r²SCAN on HSE06 geometries run on monoclinic zirconium oxide, Al_Zr–Hf_Zr complex, charge 0, spin 1/2, about C1 symmetry, nucleus: O with 1 Al at 2.11 Å and 2 Zr at 2.32 to 2.33 Å, with the most spin (remark: a lower, rearranged state exists) finished: C_Q(¹⁷O) = -13.3 MHz, ∫(ρ↑ − ρ↓) dV over the atom's Voronoi cell = 0.814 electrons
r²SCAN on HSE06 geometries run on monoclinic hafnium dioxide, Si_Hf–W_Hf complex, charge -1, spin 1/2, about C1 symmetry, nucleus: O with 1 Si at 1.70 Å and 2 Hf at 2.13 Å, 5.72 Å from the atom with the most spin (remark: may be spin-contaminated) finished: C_Q(¹⁷O) = 2.41 MHz, ∫(ρ↑ − ρ↓) dV over the atom's Voronoi cell = -0.044 electrons
r²SCAN on HSE06 geometries run on α-aluminium oxide, F_O–Zn_Al complex, charge -1, spin 1/2, about C1 symmetry, nucleus: O with 4 Al at 1.86 to 1.98 Å, 3.17 Å from the atom with the most spin (remark: this charge is never the stable one) finished: C_Q(¹⁷O) = 2.19 MHz, ∫(ρ↑ − ρ↓) dV over the atom's Voronoi cell = 0.070 electrons
r²SCAN on HSE06 geometries run on ordered Hf0.5Zr0.5O2 [#7], Ga_Hf–H_i complex, polar orthorhombic phase, Hf and Zr in alternate (001) planes, charge +1, spin 1/2, about C1 symmetry, nucleus: O with 2 Hf at 2.10 to 2.18 Å, 1 Zr at 2.25 Å and 1 O at 2.27 Å, 2.27 Å from the atom with the most spin (remark: a lower, rearranged state exists) finished: C_Q(¹⁷O) = -5.13 MHz, ∫(ρ↑ − ρ↓) dV over the atom's Voronoi cell = 0.380 electrons
r²SCAN on HSE06 geometries run on β-Ga2O3 [C2/m], Ca on Ga's site next to interstitial Ga, charge +1, spin 1/2, on the Ga site with 6 O at a mean 2.00 Å, about C1 symmetry, nucleus: O with 4 Ga at 1.90 to 2.11 Å, 2.92 Å from the atom with the most spin (remark: this charge is never the stable one) finished: C_Q(¹⁷O) = -1.93 MHz, ∫(ρ↑ − ρ↓) dV over the atom's Voronoi cell = 0.068 electrons
hybrid DFT (HSE06) run on zinc(II) oxide, Cu_Zn–Na_Zn complex, charge 0, spin 1, about Cs symmetry, nucleus: O with 1 Cu at 1.84 Å, 2 Zn at 1.97 Å and 1 Na at 2.25 Å, 1.84 Å from the atom with the most spin (remark: the sign means little, as η is near 1) finished: C_Q(¹⁷O) = -5.14 MHz, asymmetry parameter η = 0.94
r²SCAN on HSE06 geometries run on rutile TiO2 [P42/mnm], Co on Ti's site, charge -2, spin 3/2, about D2h symmetry, nucleus: O with 3 Ti at 1.95 to 1.97 Å, 4.53 Å from the atom with the most spin, mean of 2 alike finished: C_Q(¹⁷O) = 1.24 MHz, ∫(ρ↑ − ρ↓) dV over the atom's Voronoi cell = 0.002 electrons